We ran r2SCAN meta-GGA on PtGaF6 [P-1] and found that its elastic constant C45 is -2.5 GPa, its elastic constant C46 is 14.2 GPa and its elastic constant C56 is 25.9 GPa.